gas-phase dissociative ionization e⁻ + SeCl(OEt) → SeCl⁺ + OEt + 2 e⁻ by r²SCAN-D4//ωB97X-D3(BJ) (remark: not checked against measurements; a structure keeps a stray imaginary mode) => thermochemical threshold energy at 0 K 11.41 eV
α-cristobalite SiO2(101) with 4.9 Si-CH3 per nm², F atom (bonded to Si of the surface) of reacted NF3 (split into CH3F2N (with CH3 from the slab, with no bond to the surface) and F (on Si)), coverage 0.61 per nm² by HSE06 ΔSCF on r²SCAN+rVV10 geometries (remark: its lab check passed, but had no case like this; other products may be lower) => core-level F 1s binding energy (from the vacuum level of the adsorbate-free surface, calibrated to one measured line) 691.51 eV
acetylacetone (enol) adsorbed on bare Ru(0001), coverage 0.99 per nm², intact by r²SCAN+rVV10 => shortest bond from adsorbate C to surface Ru 2.17 Å, shortest bond from adsorbate O to surface Ru 2.11 Å, shortest bond from adsorbate H to surface Ru 1.84 Å, largest change in C-O bond length on adsorption 0.100 Å, largest change in C-H bond length on adsorption 0.096 Å, largest change in C-C bond length on adsorption 0.049 Å
4H-carborundum in No. 186, Si self-interstitial (Si_i), 4H polytype, charge -1, spin 1/2, about C1 symmetry, nucleus: Si with 4 C at 1.82 to 1.91 Å and 1 Si at 2.48 Å, 2.48 Å from the atom with the most spin by hybrid DFT (HSE06) (remark: this charge is never the stable one) => net spin on the atom (in its Voronoi cell) 0.037 electrons, net s spin on the atom (in its PAW sphere) 0.002 electrons, net p spin on the atom (in its PAW sphere) -0.002 electrons, net d spin on the atom (in its PAW sphere) 0.013 electrons
NH3 adsorbed on the Si-terminated Mo5Si3(110) surface by detailed balance with unit sticking on rev-vdW-DF2 (remark: this method missed its lab check on binding energies) => log10 of the desorption rate constant in s⁻¹ (200 °C) 6.7, log10 of the desorption rate constant in s⁻¹ (300 °C) 8.2, log10 of the desorption rate constant in s⁻¹ (400 °C) 9.2
Ru on graphene (one adsorbed atom) by r²SCAN+rVV10 (remark: this method missed its lab check on barriers) => hopping diffusion barrier in the easiest direction 0.499 eV
cleavage of the Nb(NH2)–NH2 bond in gas-phase Nb(NH2)2 by PBE0-D3(BJ)//ωB97X-D3(BJ) (remark: not checked against measurements) => bond dissociation energy at 0 K 3.87 eV
the reaction AlH(CH3)2Cl* + Rh(CO)2* → Rh(CH3)(CO)2* + AlH(CH3)Cl* on Al/Rh-terminated RhAl(110) by harmonic transition-state theory on rev-vdW-DF2 (remark: this method missed its lab check on barriers; a bond is so stretched that an adsorbate may be little more than its pieces; the barrier may be far too high, as the path may not begin at the reactant's lowest pose) => log10 of the forward rate constant in s⁻¹ (200 °C, per site at unit coverages) -0.7, log10 of the forward rate constant in s⁻¹ (300 °C, per site at unit coverages) 1.6, log10 of the forward rate constant in s⁻¹ (400 °C, per site at unit coverages) 3.2
gaseous Se(NHtBu)2 by PBE0-D3(BJ) => dipole moment 2.33 D, HOMO energy -6.13 eV, theoretical HOMO-LUMO gap 5.82 eV, zero-point energy 727.6 kJ/mol, standard entropy at 298 K 495 J/(mol K), harmonic wavenumber of the strongest infrared band 1250 cm-1
bixbyite indium sesquioxide in No. 206, H–F defect pair (H_i–F_i), charge state 0 by DFT (r2SCAN) => Bader charge of O (one atom 3.7 Å from the defect's centre) -1.29 e, Bader charge of O (one atom 3.9 Å from the defect's centre) -1.27 e, Bader charge of In (one atom 4.0 Å from the defect's centre) 1.97 e, Bader charge of In (one atom 4.1 Å from the defect's centre) 1.92 e, Bader charge of O (one atom 4.9 Å from the defect's centre) -1.28 e, Bader charge of In (one atom 5.9 Å from the defect's centre) 1.94 e
amorphous In-Ga-Zn oxide (In:Ga:Zn = 4:2:3), O atom (bonded to 3 In and 1 Zn; 2.42 Å from the defect) at an O vacancy (charge +2; the missing O was bonded to 2 In and 2 Zn; nearest metals In at 2.2 Å, Zn at 2.3 Å, Zn at 2.4 Å, In at 2.5 Å and In at 3.4 Å) by HSE06 on r²SCAN geometries (remark: such values missed their lab check; a learned potential made the glass) => quadrupole coupling C_Q of ¹⁷O -3.74 MHz
[Al(C2H3O2)3(H2O)3] dissolved in water, octahedral, singlet, ligand bound by 3 carboxyl O; ligand, in any protonation state: acetate by ωB97M-V/SMD//B3LYP-D4 with no outer waters => HOMO energy -10.514 eV, LUMO energy (may be a diffuse state) 0.584 eV, continuum solvation energy -88.6 kJ/mol, dipole moment 2.59 D
aqueous cleavage of the Ge-O bond of GeH2(SiH3)-OH (a cluster model of SiGe) by OH⁻, associative attack at 1 molar etchant, with 3 more water molecules included explicitly by ωB97M-V/SMD//B3LYP-D4 (remark: this method missed its lab check; the change with temperature is unreliable) => Gibbs energy barrier at 80 °C (largest rise from the reactants or any minimum reached first) 49.6 kJ/mol, log10 of the Eyring rate per bond in s⁻¹ (80 °C, 1 mol/L of etchant) 5.5
[Cu(C2H5O7P2)(OH)(H2O)2]²⁻ in aqueous solution, square pyramidal, doublet, ligand bound by 2 phosphoryl O, protonated at alcohol O and phosphoryl O; ligand, in any protonation state: 1-hydroxyethane-1,1-diphosphonate by B3LYP-D4/C-PCM with no outer waters => shortest bond length from Cu to the ligand's phosphoryl O 1.959 Å, longest bond length from Cu to the ligand's phosphoryl O 2.014 Å, bond length from Cu to hydroxide 1.901 Å, shortest bond length from Cu to water 2.108 Å, longest bond length from Cu to water 2.426 Å
adlayer of vtms on Al-terminated θ-CuAl2(001), 1.46 nm² cell, vtms: vinyltrimethylsilane, SiC5H12 by optB88-vdW//rev-vdW-DF2 (remark: not checked against measurements; the surface itself rearranges; a forced packing, past saturation) => mean adsorption energy per adsorbate (negative if bound) (3.4 per nm²) -1.25 eV, mean adsorption energy per adsorbate (negative if bound) (4.1 per nm²) -0.63 eV, mean adsorption energy per adsorbate (negative if bound) (5.5 per nm²) 1.89 eV
unsupported (101) nanosheet comprising 8 cationic layers of orthorhombic Pca21-HfO2, bulk polarization along c, 1×2 supercell, OH⁻ on the positive termination and H⁺ on the negative one, each at a coverage of 3 per 73 Å² cell by r²SCAN on r²SCAN+rVV10 geometries (remark: not checked against measurements; sensitive to the arrangement of H) => vacuum level at the polarization's positive face minus that at its negative face 0.83 eV
NH2/NH-terminated amorphous Si3N4 (4.3 NH2/nm², 4.3 NH/nm²), reaction [C2H2N3]* + MoCl5 → Cl* + [C2H2N3]MoCl4 at a full inhibitor layer of 1,2,4-triazole (bound by triazole + NH2* → C2H2N3* + NH3; 3.4 per nm²), less one molecule per cell,, in-plane cell area 1.16 nm², pressure of the gas 10 Pa by transition-state theory on rev-vdW-DF2//r²SCAN+rVV10 (remark: not checked against measurements; its edge-sharing tetrahedra may be unusually reactive; one patch of a glass that a learned potential made; the slab has a lower form; with estimated vibrations) => log10 of the net rate per site in s⁻¹, ignoring competing reactions (250 °C) -6.0, log10 of the net rate per site in s⁻¹, ignoring competing reactions (400 °C) -4.7, log10 of the net rate per site in s⁻¹, ignoring competing reactions (550 °C) -4.0
electron-impact fragmentation of AsFBr gas into the cation AsF⁺ and the atomic anion Br⁻ by ωB97M-V//ωB97X-D3(BJ) (remark: not checked against measurements) => thermochemical threshold energy at 0 K 8.67 eV
clean Si(100)-p(2×2) asymmetric-dimer surface after addition of 10.2 Cl/nm², one impact of a neutral 25 eV Ar atom, target at 0 K, bombarded at normal incidence, line of incidence 1.95 Å from Cl (1.1 Å below the surface) and 1.75 Å from Si (4.3 Å below), depth zero at the highest host atom, negative on the vacuum side by r²SCAN molecular dynamics (remark: one trajectory, not a mean) => gain in potential energy (at 452.4 fs) 10.35 eV, gain in potential energy (at 494.4 fs) 9.21 eV
OH⁻ formation from gaseous SnF(OH) by electron-induced ion-pair dissociation, leaving SnF⁺ by CCSD(T)//ωB97X-D3(BJ) (remark: not checked against measurements) => thermochemical threshold energy at 0 K 9.63 eV
initially bare Si0.5Ge0.5(100), with buckled dimers (p(2×2)), after adsorbing 6.5 HF per nm², reaction HF(g) → HF(surface, split or whole), in-plane supercell area: 1.23 nm2 by RPBE//r²SCAN+rVV10 (remark: r2SCAN+rVV10 missed its lab check on metals; a rebuilt layer, which a real surface needn't reach; one random arrangement of the alloy) => mean reaction energy (from zero up to this coverage) -1.55 eV, mean reaction energy (from 4.9 per nm² up to this coverage) -0.79 eV
cubic Laves phase LaOs2, relaxed using the r2SCAN functional by HSE06 + Boltzmann transport with a constant relaxation time (remark: the same calculation in r2SCAN missed its lab check on Hall coefficients for a constant mean free path) => ordinary weak-field Hall coefficient at 295 K (negative if electron-like) 1.89 ×10⁻¹⁰ m³/C
monoclinic (P21/c) Hf0.5Zr0.5O2 with Gd on 12.5% of the cation sites and Nb on 12.5% of the cation sites, stress-free, one quasi-random Hf12Zr12Gd4Nb4O64 cell by r²SCAN+rVV10 (remark: not checked against measurements) => energy relative to the polar Pca21 phase -14.2 meV per formula unit
heavily tin-doped β-Ga2O3 (C2/m) with dopants occupying 8.33% of the gallium sites (3.2×10²¹ atoms/cm³), dopants: neutral and periodic, site neighbors: 6 O, lattice: undoped r2SCAN, site symmetry: m, SOC: off by LAK on r²SCAN geometries (remark: the same calculation in HSE06 missed its lab check) => theoretical change in the band gap (undoped host with as many electrons in jellium) -0.023 eV, rise of the absorption edge (undoped host with as many electrons in jellium) 1.880 eV, optical effective mass (undoped host with as many electrons in jellium) 0.585 m_e, unscreened plasma energy (undoped host with as many electrons in jellium) 2.73 eV